Calculated properties

3C-SiC in F-43m, Ca on Si's site, charge -1, 1 unpaired electron by r²SCAN + T-matrix (remark: not checked against measurements; the defect's scattering is probably a little low; a charged defect's resonance can depend on the cell's size; leaves out scattering by the defect's spin or reorientation) → lowest resonant phonon-scattering frequency (sharp or broad, from the scattering phase shifts) 4.9 THz
β-Ga$_{2}$O$_{3}$ in No. 12, Ni$_{Ga}$ defect, octahedral Ga site, charge state -1, 2 unpaired electrons by PBEsol (partly with r²SCAN force constants) + T-matrix (remark: not checked against measurements; the defect's scattering is probably a little low; a charged defect's resonance can depend on the cell's size; leaves out scattering by the defect's spin or reorientation) → lowest resonant phonon-scattering frequency (sharp or broad, from the scattering phase shifts) 4.9 THz
GaInZnO$_{4}$ in No. 160, Li$_{Ga}$ defect, ordered approximant, net defect charge -2 e by PBEsol (partly with r²SCAN force constants) + T-matrix (remark: not checked against measurements; the defect's scattering is probably a little low; a charged defect's resonance can depend on the cell's size; the real, disordered material conducts heat much less well) → lowest resonant phonon-scattering frequency (sharp or broad, from the scattering phase shifts) 2.2 THz